Computed values

## wurtzite GaN (#186), O_{N}–Mn_{Ga} complex, charge +1, spin 2, about Cs symmetry, nucleus: Ga with 4 N at 1.93 to 1.95 Å, 3.23 Å from the atom with the most spin, mean of 2 alike
HSE06 results
remark: the isotropic part lacks core polarization
⁶⁹Ga isotropic hyperfine coupling: 15.4 MHz
dipolar hyperfine coupling T(⁶⁹Ga) (A∥ = A_iso + 2T): 1.12 MHz

## beta-Ga2O3 (#12), Li_{Ga}–Cl_{O} complex, charge +1, spin 1, on the Ga site with 4 O at a mean 1.84 Å and the O site with 3 Ga at a mean 1.91 Å, about Cs symmetry, nucleus: Ga with 4 O at 1.83 to 1.86 Å, 3.19 Å from the atom with the most spin, mean of 2 alike
r2SCAN on HSE06 geometries results
remark: the isotropic part lacks core polarization; in a test radical the isotropic part was over 25% off the all-electron value
⁶⁹Ga isotropic hyperfine coupling: -13.5 MHz
dipolar hyperfine coupling T(⁶⁹Ga) (A∥ = A_iso + 2T): 0.38 MHz

## ZB GaAs, Pd_{Ga} center, charge -1, spin 1, about C3v symmetry, nucleus: Ga with 4 As at 2.45 to 2.47 Å, 3.95 Å from the atom with the most spin, mean of 6 alike
HSE06 results
remark: the ground state is unsure; sensitive to the k-mesh; the isotropic part lacks core polarization
⁶⁹Ga isotropic hyperfine coupling: 21.8 MHz
dipolar hyperfine coupling T(⁶⁹Ga) (A∥ = A_iso + 2T): 2.82 MHz

## 3C-GaP, Cd_{Ga}–Cd_{Ga} complex, charge -1, spin 1/2, about C2v symmetry, nucleus: Ga with 4 P at 2.33 to 2.37 Å, 4.48 Å from the atom with the most spin, mean of 4 alike
HSE06 results
remark: the isotropic part lacks core polarization
⁶⁹Ga isotropic hyperfine coupling: -20.7 MHz
dipolar hyperfine coupling T(⁶⁹Ga) (A∥ = A_iso + 2T): -0.54 MHz